Simulation summary

We ran CCSD(T)//ωB97X-D3(BJ) on the gas-phase ion-pair formation e⁻ + InMe(PH3) → InMe⁻ + PH3⁺ + e⁻ (remark: not checked against measurements) and found that its 0 K thermochemical threshold energy is 9.78 eV.

We ran ωB97M-V/SMD//B3LYP-D4 on the aqueous cleavage of the In-N bond of In(OH)2(H2O)-NHIn(OH)2(H2O) (a cluster model of InN) by OH⁻ (3 further explicit waters, etchant at 1 mol/L, hydrolysis) (remark: this method missed its lab check; includes the metal's uptake of water; the metal may hold too few waters; forms with a further bridge, which can be much lower, were left out) and found that its electronic energy of the reactant complex relative to the isolated reactants is -134.3 kJ mol⁻¹, its electronic barrier to In–N bond scission measured from the separated reactants is -71.8 kJ mol⁻¹ and its electronic energy of the product complex relative to the isolated reactants is -136.4 kJ mol⁻¹.

We ran r2SCAN on Ba_Ti in rutile (titania) and found that its Bader charge of the Ba atom in charge state 0 is 1.58 e and its Bader charge of the Ba atom in charge state -2 is 1.55 e.

We ran rev-vdW-DF2 on the heterogeneous reaction MoO2Br2(gas) + 5 SiH2Cl2(gas) → MoSi2(solid) + SiBr2(gas) + 2 SiO(gas) + 10 HCl(gas) (remark: this method missed its lab check, putting depositions too far uphill) and found that its electronic energy of reaction is 9.17 eV, its reaction free energy at 200 °C with each gas at 1 bar is 4.60 eV, its reaction free energy at 300 °C with each gas at 1 bar is 3.70 eV and its reaction free energy at 400 °C with each gas at 1 bar is 2.81 eV.

When Cr_Hf in monoclinic hafnia (with the pure elements as reservoirs) is calculated with rev-vdW-DF2 with HSE06 band edges (remark: not checked against measurements), the midgap formation energy is 5.49 eV and the most stable charge state with the Fermi level at midgap is -1 e.

We ran CCSD(T)//ωB97X-D3(BJ) on Ru(CO)3(N2)(g) dissociating to Ru(CO)3(g) and N2(g) (remark: not checked against measurements; some of this molecule's thresholds have a large triples correction) and found that its BDE(0 K) is 0.87 eV.

When interstitial O in amorphous In-Ga-Zn-O with an In:Ga:Zn atomic ratio of 5:1:6 (at a site where it rests at charge 0 as a peroxide ion, with O bonded to In at 2.24 Å, In at 2.31 Å, Zn at 2.42 Å, and O bonded to In at 2.20 Å, In at 2.31 Å, In at 2.35 Å) is calculated with r2SCAN (remark: a learned potential made the glass; not checked against measurements, and a related check on crystals missed; a single hole may be bound too weakly; one site in one model), the effective correlation energy U_eff is -0.48 eV.

When HN(CH3)2 adsorbed on Rh(111) is calculated with optB88-vdW//rev-vdW-DF2 (remark: the same calculation in rev-vdW-DF2 missed its lab check), the E_ads (negative if bound) is -1.45 eV and the E_f [CH4(g)/NH3(g)/H2(g) reference] is 0.43 eV.

We ran HSE06-D3(BJ)//r2SCAN+rVV10 on the etch step (*O)2SiF2 + PF3(g) → (*O)SiF3 + *OPF2 (PF3 breaking the Si-O back bond) on α-quartz SiO2(0001) surface with 9.7 geminal OH groups per nm² (1.44 nm² cell) (remark: not checked against measurements) and found that its initial-state adsorption energy E_ad (negative for binding) is -0.22 eV, its energy change on forming the product from the separated reactants is 1.80 eV and its reaction energy E_rxn of product formation at the best site located, referenced to infinitely separated reactants is 1.22 eV.

When Ge-Sn bond oxidation in an aqueous medium with HO2⁻ as the oxidant (GeSn represented by a GeH2(OH)-SnH3 cluster) (3 further explicit waters, etchant at 1 mol/L, one-step oxidation) is calculated with r2SCAN-D4/SMD//B3LYP-D4 (remark: this method missed its lab check), the Gibbs free energy of association of the separated reactants into the reactant complex at 25 °C is 5.7 kJ mol⁻¹, the Gibbs energy of the transition state relative to the separated reactants (Ge-O forms, Sn-O forms, Ge-Sn breaks, O-O breaks and H transfer, 25 °C) is 26.4 kJ/mol and the ΔG of the product complex vs. separated reactants (25 °C) is -339.9 kJ mol⁻¹.

When the aqueous oxidation of the Si-H bond of Si(SiH3)3-H (a cluster model of silicon) by H2O2 with F⁻ (3 further explicit waters, etchant at 1 mol/L, its parts already together, multistep oxidation) is calculated with ωB97M-V/C-PCM//B3LYP-D4 (remark: this method missed its lab check), the ΔG‡(25 °C, largest rise from reactants or any earlier minimum) is 129.4 kJ mol⁻¹ and the log10 of the Eyring rate constant per bond (s⁻¹) at 25 °C and 1 M preassociated etchant is -9.9.

We ran scalar-relativistic PBE0 on an isolated neutral La–Hf atom pair (lowest electronic state found, relative to the separate atoms) (remark: not checked against measurements; lacks spin-orbit coupling, which matters here) and found that its interatomic potential energy U(r) at r = 1.1 Å is 192.0 eV, its interatomic potential energy U(r) at r = 1.2 Å is 124.5 eV, its interatomic potential energy U(r) at r = 1.3 Å is 81.61 eV, its interatomic potential energy U(r) at r = 1.4 Å is 53.09 eV, its interatomic potential energy U(r) at r = 1.5 Å is 34.32 eV and its interatomic potential energy U(r) at r = 1.6 Å is 21.68 eV.

When dissociative electron ionisation of an isolated RhBr4 molecule into RhBr3⁺, atomic bromine and 2 outgoing electrons is calculated with B2GP-PLYP-D3(BJ)//ωB97X-D3(BJ) (remark: not checked against measurements; a ground state's spin is unsure), the 0 K thermochemical threshold energy is 10.96 eV.

We ran optB88-vdW//r2SCAN+rVV10 on the reaction HfCp(NMe2)3 → C11H22HfN3* + H* (by C-H scission; HfCp(NMe2)3 = (cyclopentadienyl)tris(dimethylamido)hafnium) at a full inhibitor layer of pivalic acid (bound by tBuCOOH → C5H9O2* + ½ H2; 3.4 per nm²) on bare Cu(111) (1.48 nm² cell) (remark: not checked against measurements; a product has no bond to the surface, and might desorb; the inhibitors move aside, over an unknown barrier) and found that its reaction energy before product desorption, relative to the separated reactants is 0.23 eV.

When Y5Pt3 intermetallic in P6_3/mcm (r2SCAN structure) is calculated with PBEsol + Boltzmann transport with a constant relaxation time (remark: the same calculation in r2SCAN missed its lab check on Hall coefficients for a constant mean free path; the mean Hall coefficient's sign depends on the scattering that is assumed; so anisotropic that a polycrystal's value can lie far from the mean), the 295 K ordinary Hall coeff. (low field, B along a, − for electrons, + for holes) is 1.29 ×10⁻¹⁰ m³/C, the 295 K low-field ordinary Hall coefficient (B along c, electrons negative, holes positive) is -2.83 ×10⁻¹⁰ m³/C and the direction-averaged ordinary low-field Hall coefficient R_H at 295 K (negative for electrons) is -0.084 ×10⁻¹⁰ m³/C.

When F_i in trinickel aluminide in Pm-3m (under 1 bar of F2, if no compound forms) is calculated with PBEsol on rescaled r2SCAN geometries (remark: not checked against measurements; run without spin, though r2SCAN would give the crystal moments), the log₁₀ c_eq (dissolved F atoms per host atom, T = 100 °C) is -18.9, the log₁₀ c_eq (dissolved F atoms per host atom, T = 400 °C) is -12.4 and the log₁₀ c_eq (dissolved F atoms per host atom, T = 800 °C) is -9.3.

When CH3C(CH2)NC(CH2)N adsorbed on Ni/Si-terminated NiSi(111) is calculated with rev-vdW-DF2, the shortest C–Si bond length between adsorbate and surface is 1.93 Å, the shortest N–Si bond length between adsorbate and surface is 1.76 Å, the shortest N–Ni bond length between adsorbate and surface is 1.94 Å, the longest carbon-carbon bond length in the adsorbate is 1.54 Å and the longest C-N bond length in the adsorbate is 1.50 Å.

We ran r2SCAN on a Zn atom (bonded to 4 O; 3.57 Å from the defect) at an O vacancy (charge 0; the missing O was bonded to 2 In and 2 Zn; nearest metals In at 1.7 Å, Zn at 1.8 Å, In at 2.4 Å, Ga at 3.0 Å and Zn at 3.5 Å) in non-crystalline InGaZnO4 (remark: not checked against measurements; a learned potential made the glass; includes a lasting rearrangement of the glass; with the core hole its sign may differ) and found that its Zn 1s XPS binding energy shift (initial-state approximation) referenced to the mean of all Zn sites in the defect-free film is -0.34 eV and its ΔE_B(Zn 1s, initial state) with respect to the same site in the defect-free cell is -0.27 eV.

We ran HSE06 on r2SCAN geometries on an O atom (neighbours Zn at 1.96 Å (which has 4 O), In at 2.04 Å (5 O), In at 2.10 Å (6 O); 2.44 Å from the defect) at interstitial H (charge 0; as H on metal; nearest metals Zn at 1.7 Å, In at 2.6 Å, In at 2.7 Å, Zn at 3.0 Å and Ga at 3.0 Å) in amorphous phase of In-Ga-Zn-O with 3:1:2 cation stoichiometry (remark: a learned potential made the glass; the structure isn't a minimum in HSE06; this form is never the stable one in HSE06) and found that its l = 0 component of the spin population in the atom's PAW augmentation sphere is 0.007 electrons and its α minus β p-electron population in the atom's PAW sphere is 0.077 electrons.

We ran r2SCAN on the Σ3 (110) twist grain boundary in CsCl-type NiAl (remark: not checked against measurements) and found that its grain boundary energy per unit area is 0.537 J/m^2 and its interface excess volume per area is 0.09 Å.

We ran detailed balance with unit sticking on r2SCAN+rVV10//rev-vdW-DF2 on surface-bound C2H6 on (001)-oriented, Mo/N-terminated beta-phase Mo2N (remark: the same calculation in rev-vdW-DF2 missed its lab check on binding energies) and found that its desorption rate constant at 200 °C, log10(k/s⁻¹) is 10.4, its desorption rate constant at 300 °C, log10(k/s⁻¹) is 11.1 and its desorption rate constant at 400 °C, log10(k/s⁻¹) is 11.5.

We ran PBEsol on the band of the Si-H stretch of SiH bonded to three Si (the higher in wavenumber of 2 such; 3 modes per cell) at the reacting site after the step Si-H* + SiMe3(NMe2) → Si-SiMe3* + HNMe2 on H-terminated Si(111) (one H per surface Si atom) (1.2 nm² cell) (remark: the product may have lower forms) and found that its average length of the stretching bonds is 1.506 Å.

When Li_i in dysprosia in Ia-3 is calculated with r2SCAN, the Bader charge of the Li atom in charge state +1 is 0.86 e.

We ran r2SCAN+rVV10 on polar orthorhombic (Pca21) ZrO2 with Y on 6.25% of the cation sites and compensating vacancies on 1.56% of the O sites ((001) film at +2% biaxial strain, one quasi-random Zr30Y2O63 cell, single domain, axis 1 the long one and 3 along the polarization as counted from fluorite) (remark: not checked against measurements) and found that its e33 piezoelectric coefficient is -2.08 C/m², its e31 piezoelectric coefficient is -2.64 C/m², its e32 piezoelectric coefficient is -2.05 C/m², its e15 piezoelectric coefficient is -0.47 C/m² and its e24 piezoelectric coefficient is 0.54 C/m².

We ran r2SCAN on an added Zn atom in a-SiN:H (H content 20 at.%) (charge 0, mean over cells) (remark: the glass is a bond-switching model; the guest binds to a flaw of the glass in some cells) and found that its Bader charge of Zn at the start of migration is 0.99 e, its net spin moment at the start of migration is 0 μ_B, its NN distance of Zn (initial state, IS, of the migration path) is 1.54 Å and its strain energy of the glass in the initial state of migration is 5.26 eV.

When the reaction O-H* + Hf(NMe2)4 → O-Hf(NMe2)3* + HNMe2 (Hf(NMe2)4 = tetrakis(dimethylamido)hafnium) at a full inhibitor layer of acetic acid (bound by AcOH + OH* → C2H3O2* + H2O; 3.4 per nm²), less one molecule per cell, on a-WO3 surface (4.1 OH nm⁻²) representing the native oxide of tungsten (1.46 nm² cell) is calculated with r2SCAN+rVV10 (remark: not checked against measurements; may be too low, as electrons probably enter the slab's coarsely sampled conduction band; one patch of a glass that a learned potential made), the reaction energy before product desorption, relative to the separated reactants is -1.94 eV.

We ran LDA on an antiparallel bilayer of ZrSe2 midway between AbC AcB and AbC BaC stacking (under a vertical pressure of 4 GPa, sites lettered from the bottom, anions in capitals) (remark: not checked against measurements) and found that its total energy (enthalpy) minus that of the AbC AcB stacking is 34.10 meV per unit cell and its van der Waals gap (distance between facing atomic planes) is 2.694 Å.

We ran r2SCAN+rVV10 on the fcc Rh(111) / one sheet of 2H-MoS2 / fcc Rh(111) junction (listed from the bottom up, matched at 4:3:4 surface cells, strained by up to 1.3%, each crystal's close-packed rows turned from the last one's by 30° then 30°, the two leads twinned, taking the sheet's zigzag rows) (remark: an idealized interface) and found that its electrons lost per unit area by the lower Rh (Bader analysis, negative if gained) is 1.0 e/nm², its net Bader charge per area of the 2H-MoS2 is -2.0 e/nm² and its areal Bader charge density of the top Rh is 1.0 e/nm².

We ran PBEsol on Rh self-diffusion along the coincidence interface of Rh(111) with Al-terminated α-Al2O3(0001) (matched at 3:1 surface cells, rotated by 30°, Al2O3 strained by -2.2% and -2.2%) (remark: the same calculation in r2SCAN missed its lab check; an idealized interface; the cell's two interfaces act on each other across the thin layer) and found that its total activation energy for diffusion along [-101] is 2.78 eV, its total activation energy for diffusion along [1-21] is 2.78 eV and its activation energy difference relative to bulk diffusion, along the easiest direction is -1.29 eV.

When ZrCp(NMe2)3 adsorbed on bare TiN(100) (coverage 0.86 per nm², intact) is calculated with vdW-DF2 (remark: the same calculation in r2SCAN+rVV10 missed its lab check), the adsorption energy E_ads (negative = exothermic) is -1.27 eV.

We ran binary-encounter-Bethe (BEB) theory on Hartree-Fock orbitals with an ωB97M-V threshold on gaseous CBr2 (name: dibromomethylene) (remark: not checked against measurements) and found that its electron-impact TICS at 70 eV is 9.52 Å², its electron-impact TICS at 100 eV is 8.99 Å², its electron-impact TICS at 200 eV is 6.82 Å², its electron-impact TICS at 500 eV is 3.86 Å² and its electron-impact TICS at 1000 eV is 2.30 Å².

We ran harmonic transition-state theory on optB88-vdW//rev-vdW-DF2 on hydrogen abstraction from CH3CH2OH* by hfac* yielding CH3CH2O* and Hhfac* on the (111) face of iridium (Hhfac: hexafluoroacetylacetone (enol), hfac: hexafluoroacetylacetonate) (remark: the same calculation in rev-vdW-DF2 missed its lab check on barriers; a lower minimum lies just before the saddle) and found that its log10 k_fwd (s⁻¹ per site, unit coverages) at 200 °C is 11.2, its log10 k_fwd (s⁻¹ per site, unit coverages) at 300 °C is 11.5 and its log10 k_fwd (s⁻¹ per site, unit coverages) at 400 °C is 11.7.